Within r2SCAN+rVV10//rev-vdW-DF2, N2/IrSi(011), Si-terminated, axes b < a < c (remark: the same calculation in rev-vdW-DF2 missed its lab check) is found to have an adsorption energy (negative if bound) of -0.15 eV and a formation energy (against NH3(g) and H2(g)) of 1.84 eV.
Within r2SCAN, S substituting for Al at the Σ3 (112)[1-10] symmetric tilt grain boundary in RhAl with the CsCl structure (Γ = 1/0.87 atoms/nm²) (remark: not checked against measurements) is found to have a Rice-Wang change in the work of separation per solute atom (negative if embrittling) (solute at its most stable site on either fracture surface) of -2.55 eV, a change in the work of separation per area (solute at its most stable site on either fracture surface) of -0.47 J/m² and a free-surface segregation energy from a substitutional site in bulk RhAl (negative if bound) (solute at its most stable site on either fracture surface) of -3.92 eV.
A Ga atom (bonded to 4 O; 3.46 Å from the defect) at an O vacancy (charge 0; the missing O was bonded to 2 In and 1 Zn; nearest metals Zn at 1.7 Å, In at 1.8 Å, In at 2.2 Å, Zn at 2.7 Å and Zn at 3.1 Å) in amorphous InGaZnO4 was studied in r2SCAN (remark: such values missed their lab check; a learned potential made the glass), where its quadrupole coupling C_Q of ⁷¹Ga equals 13.4 MHz and its field-gradient asymmetry η equals 0.80.
the gas-phase reaction Si(CH3)3(N(CH3)2) → Si(CH2)(CH3)(N(CH3)2) + CH4 was studied in CCSD(T)//PBE0-D3(BJ) (remark: not checked against measurements), where its reaction enthalpy at 298 K equals 197.6 kJ/mol.
Within r2SCAN + T-matrix and Boltzmann transport, Te at the Sb position in cubic gallium(III) antimonide (+1 charge state, excluding phonon scattering by free carriers) (remark: this method missed its lab check on dopants that give free carriers; the defect's scattering is probably a little low) is found to have a lattice thermal conductivity at 300 K (1e17 defects/cm³) of 36.2 W/(m K), a lattice thermal conductivity at 300 K (1e18 defects/cm³) of 36.2 W/(m K), a lattice thermal conductivity at 300 K (1e19 defects/cm³) of 35.8 W/(m K), a lattice thermal conductivity at 300 K (1e20 defects/cm³) of 32.3 W/(m K) and a lattice thermal conductivity at 300 K (1e21 defects/cm³) of 19.4 W/(m K).
Within r2SCAN+rVV10, a free-standing (111) slab of nonpolar orthorhombic (Pbcn) ZrO2 with 8 cation layers (indices based on a 5.0 × 5.6 × 5.2 Å unit cell, bare surfaces) (remark: the same calculation in HSE06 missed its lab check; the Pbcn crystal isn't quite a minimum; it may have no barrier to the lower form; only metastable; the k-mesh can miss a band edge) is found to have an ionisation energy (from the bulk band edge, mean of both faces) of 7.53 eV.
Within ωB97M-V//ωB97X-D3(BJ), YBr3⁻(g) → YBr2(g) + Br⁻(g) (remark: not checked against measurements) is found to have a dissociation energy at 0 K of 3.00 eV.
1,2-ethanedithiol adsorbed on amorphous HfO2 film surface with an areal OH density of 6.7/nm² (A = 1.19 nm² per cell) was studied in transition-state theory on HSE06-D3(BJ)//r2SCAN+rVV10 (remark: not checked against measurements; one patch of a glass that a learned potential made), where its Arrhenius activation energy of molecular desorption (250 °C) equals 1.26 eV, its log10 of the rate constant of molecular desorption in s⁻¹ (150 °C) equals 2.2, its log10 of the rate constant of molecular desorption in s⁻¹ (250 °C) equals 5.1, its log10 of the rate constant of molecular desorption in s⁻¹ (350 °C) equals 7.0 and its log10 of the rate constant of molecular desorption in s⁻¹ (450 °C) equals 8.4.
the reaction cyclo[C(CF3)CHC(CF3)OSiHO]* → SiHOC(CF3)(CHC(CF3)(O))* on Cu(111) was studied in rev-vdW-DF2 (remark: this method missed its lab check), where its activation barrier from the adsorbed reactant equals 1.00 eV.
Within HSE06 + Boltzmann transport with a constant relaxation time, ordered Mg0.5Cd0.5Ag in No. 225 (structure optimized with r2SCAN) (remark: the same calculation in r2SCAN missed its lab check on Hall coefficients for a constant mean free path) is found to have an ordinary weak-field Hall coefficient at 295 K (negative if electron-like) of 0.153 ×10⁻¹⁰ m³/C.
a pair of neutral Be and Se atoms in vacuum (unrestricted formalism, lowest electronic state obtained) was studied in scalar-relativistic r2SCAN, where its expectation value of S² (0.8 Å apart) equals 0.00, its expectation value of S² (0.9 Å apart) equals 0.00, its expectation value of S² (1 Å apart) equals 0.00, its expectation value of S² (1.1 Å apart) equals 0.00, its expectation value of S² (1.2 Å apart) equals 0.00 and its expectation value of S² (1.3 Å apart) equals 0.00.
Within PBEsol on HSE06 geometries, interstitial Fe in low quartz (silicon(IV) oxide) (charge +2, spin 2, about C1 symmetry, nucleus: O with 2 Si at 1.66 to 1.67 Å and 1 Fe at 2.25 Å, 2.25 Å from the atom with the most spin) is found to have an isotropic ¹⁷O hyperfine coupling a of -9.06 MHz, an axial ¹⁷O hyperfine coupling b (A∥ = a + 2b) of -2.25 MHz and a net spin on the atom (in its Voronoi cell) of 0.058 electrons.
Within r2SCAN-D4//PBE0-D3(BJ), the gas-phase reaction HfEt4 + H2S → HfEt3(SH) + C2H6 (remark: not checked against measurements; the barrier from the reactants' complex may be much higher) is found to have an activation enthalpy at 298 K (one step, from separated reactants) of -4.6 kJ/mol.
an isolated pair of neutral H and Ar atoms (lowest electronic state found, relative to the separate atoms) was studied in scalar-relativistic LDA (remark: not checked against measurements), where its interaction energy (0.6 Å apart) equals 39.55 eV, its interaction energy (0.7 Å apart) equals 23.37 eV, its interaction energy (0.8 Å apart) equals 14.35 eV, its interaction energy (0.9 Å apart) equals 9.219 eV, its interaction energy (1 Å apart) equals 6.194 eV and its interaction energy (1.1 Å apart) equals 4.330 eV.
Within harmonic transition-state theory on RPBE//rev-vdW-DF2, bond scission in CHNH* giving CH* and NH* on C49-TiSi2(021) terminated by Si atoms (lattice constants a < c < b) is found to have a log10 of the forward rate constant in s⁻¹ (200 °C) of 5.0, a log10 of the forward rate constant in s⁻¹ (300 °C) of 6.4, a log10 of the forward rate constant in s⁻¹ (400 °C) of 7.4 and a log10 of the backward rate constant in s⁻¹ (300 °C, per site at unit coverages) of -3.3.
Within PBE0-D3(BJ), the gas-phase reaction Zr(NEt2)4 + H2O → Zr(NEt2)3(OH) + HNEt2 (remark: not checked against measurements) is found to have a reaction enthalpy at 298 K of -59.6 kJ/mol and a reaction entropy at 298 K and 1 bar of 45 J/(mol K).
Ru at the Al position in yttrium aluminum garnet (Y3Al5O12) (Wyckoff 16a site, 6-fold coordinated by O, mean neighbour distance 1.92 Å) was studied in r2SCAN, where its Bader charge of the Ru atom (defect charge +2) equals 2.22 e, its Bader charge of the Ru atom (defect charge +1) equals 1.91 e, its Bader charge of the Ru atom (defect charge 0) equals 1.54 e and its Bader charge of the Ru atom (defect charge -1) equals 1.10 e.
Within HSE06 on r2SCAN geometries, crystalline SiGe (F-43m) containing 6.25 N_Ge impurities per hundred Ge sites (1.5×10²¹ cm⁻³) (neutral dopants periodically arranged in the ordered alloy, cell fixed to the undoped r2SCAN one, site point group 3m, spin-orbit interaction omitted) (remark: not checked against measurements; another form is close in energy, and other methods may prefer it; other states lie between the host-like edges) is found to have a calculated change in the band gap on doping (between the host-like band edges) of 0.020 eV and a calculated gap between the doped cell's filled and empty bands (at the sampled k-points) of 0.412 eV.
An In atom (bonded to 6 O at 2.14 to 2.26 Å) (the higher in coupling of 2 such) in amorphous In-Ga-Zn oxide (In:Ga:Zn = 2:1:1) (defect-free, quenched sample 3) was studied in LAK on r2SCAN geometries (remark: such values missed their lab check, which had only other elements; a learned potential made the glass), where its quadrupole coupling C_Q of ¹¹⁵In equals 162 MHz.
The reaction Zr(NMe2)4 → C8H23N4Zr* + H* (by C-H scission; Zr(NMe2)4 = tetrakis(dimethylamido)zirconium) on clean Co(0001) (A = 0.84 nm² per cell) was studied in RPBE//r2SCAN+rVV10 (remark: not checked against measurements), where its reaction energy (from the separated reactants to the adsorbed products, with the surface annealed) equals 0.90 eV.
Within r2SCAN, an O atom (neighbours Zn at 1.95 Å (which has 4 O), Zn at 1.96 Å (5 O), In at 2.13 Å (5 O); 2.34 Å from the defect) at interstitial H (charge -1; as H on metal; nearest metals Zn at 1.7 Å, Zn at 1.8 Å, Zn at 2.2 Å, Zn at 2.7 Å and Zn at 2.9 Å) in amorphous In-Ga-Zn oxide (In:Ga:Zn = 1:1:4) (remark: not checked against measurements; a learned potential made the glass; usually not the lowest form at this charge; without the cell's charged background, about 0.2 eV higher per unit of positive charge; with the core hole its sign may differ) is found to have an initial-state O 1s binding-energy shift (relative to its element's mean in the defect-free film) of -0.64 eV and an initial-state O 1s binding-energy shift (relative to the same atom without the defect) of -0.79 eV.
Within ωB97X-D3(BJ), gaseous Hf(NH2)(NMe2)2⁺ (singlet, cation of: amidobis(dimethylamido)hafnium) is found to have a zero-point energy of 5.177 eV.
a single Mo adatom on Pt(111) was studied in transition-state theory on RPBE with r2SCAN+rVV10's prefactor (remark: the same calculation in r2SCAN+rVV10 missed its lab check on barriers), where its rate per path of hopping in the easiest direction (25 °C) equals 1.4e+06 s⁻¹, its rate per path of hopping in the easiest direction (100 °C) equals 3.3e+07 s⁻¹, its rate per path of hopping in the easiest direction (250 °C) equals 1.2e+09 s⁻¹ and its rate per path of hopping in the easiest direction (400 °C) equals 8.6e+09 s⁻¹.
an interstitial N2 molecule in amorphous In-Zn oxide (In:Zn = 1:3) (charge 0, as an N2 molecule, with N bonded to Zn at 2.50 Å, and N bonded to no metal) was studied in r2SCAN (remark: a learned potential made the glass), where its N-N bond length equals 1.096 Å, its highest harmonic wavenumber of the defect's atoms, with the host held equals 2352 cm-1 and its mean Bader charge of that N equals -0.07 e.
a pair of neutral Cr and Ga atoms in vacuum (collision: head-on, energy: CM frame, electronic state: lowest found) was studied in scalar-relativistic PBE0 (remark: not checked against measurements), where its distance of closest approach (at 1 eV) equals 1.955 Å, its distance of closest approach (at 3 eV) equals 1.783 Å, its distance of closest approach (at 10 eV) equals 1.526 Å, its distance of closest approach (at 30 eV) equals 1.265 Å, its distance of closest approach (at 100 eV) equals 0.991 Å and its distance of closest approach (at 300 eV) equals 0.749 Å.
Within harmonic transition-state theory on optB88-vdW//rev-vdW-DF2, CH2CH(CH)O* + O* → CH2CH(C)O* + OH* on Rh(211) (remark: the same calculation in rev-vdW-DF2 missed its lab check on barriers) is found to have a log10 of the forward rate constant in s⁻¹ (200 °C, per site at unit coverages) of -0.6, a log10 of the forward rate constant in s⁻¹ (300 °C, per site at unit coverages) of 1.8, a log10 of the forward rate constant in s⁻¹ (400 °C, per site at unit coverages) of 3.5 and a log10 of the backward rate constant in s⁻¹ (300 °C, per site at unit coverages) of -3.1.
Within rev-vdW-DF2//r2SCAN+rVV10, the etch step *AsH2 + *AsH → *As + AsH3(g) (AsH3 forming from AsH2 and a neighbouring AsH; once the site has reacted with 3 HF) on pristine In0.5Ga0.5As(110) surface (surface area of 1.46 nm² per cell) (remark: not checked against measurements; a better way to the gas may need less; a higher saddle may lie on the way; the alloy is an ordered stand-in; the initial surface may have a lower form; the saddle covers only a later part of the step) is found to have an overall barrier (largest rise from any state to a later one, desorption included) of 1.20 eV.
the reaction SiCl2F2* → SiClF2* + Cl* on Si-terminated CoSi2(111) was studied in rev-vdW-DF2 (remark: this method missed its lab check), where its activation barrier from the adsorbed reactant equals 1.05 eV and its energy of the transition state relative to the gas-phase reactant equals 0.73 eV.
Within r2SCAN+rVV10, the reaction Si-C + H2O → Si-OH + H-C of one molecule with one Si-C bond in organosilicate glass (SiCOH) with CH2 as a quarter of its bridges (modelled as Si32C16O48H32) (at one 1.87 Å bond picked for a low product, with the attacked Si bonded to 2 O and 2 C, and the leaving C to 2 H and 2 Si at angles of 107°, 111° and 116° to the bond) (remark: the glass is a bond-switching model) is found to have a zero-point correction to the energy of the molecule beside the bond before it reacts (relative to the free gas and the empty glass) of 0.07 eV, a zero-point correction to the transition-state energy (relative to the free gas and the empty glass) of -0.05 eV and a zero-point correction to the reaction energy (from the free gas and the empty glass) of 0.12 eV.
Within binary-encounter-Bethe (BEB) theory on Hartree-Fock orbitals with an ωB97M-V threshold, gaseous Nb(NtBu)Cl (name: (tert-butylimido)chloroniobium) (remark: not checked against measurements; Hartree-Fock's electronic state may differ from DFT's) is found to have an electron-impact ionization rate coefficient (Maxwellian electrons, kT = 2 eV) of 9e-16 m³/s, an electron-impact ionization rate coefficient (Maxwellian electrons, kT = 3 eV) of 5.6e-15 m³/s, an electron-impact ionization rate coefficient (Maxwellian electrons, kT = 5 eV) of 3.1e-14 m³/s and an electron-impact ionization rate coefficient (Maxwellian electrons, kT = 10 eV) of 1.5e-13 m³/s.
Within r2SCAN, interstitial hydrogen in amorphous indium gallium zinc oxide (In:Ga:Zn = 2:1:2) (Δμ = 0 relative to ½H2, EF = CBM, sample 1 with 161 atoms) (remark: a learned potential made the glass; the activation energy is too high, to judge by measurements) is found to have a lowest formation energy plus long-range migration barrier (charge +1) of -0.03 eV.
Within harmonic transition-state theory on r2SCAN+rVV10//rev-vdW-DF2, the elementary step RuH2(PF3)4(ads) + H(ads) → RuH(PF3)4(ads) + H2(ads) on the Al-terminated (100) surface of RuAl (remark: the same calculation in rev-vdW-DF2 missed its lab check on barriers) is found to have a log10 of the forward rate constant in s⁻¹ (200 °C, per site at unit coverages) of 12.2, a log10 of the forward rate constant in s⁻¹ (300 °C, per site at unit coverages) of 12.2, a log10 of the forward rate constant in s⁻¹ (400 °C, per site at unit coverages) of 12.2 and a log10 of the backward rate constant in s⁻¹ (300 °C, per site at unit coverages) of 2.7.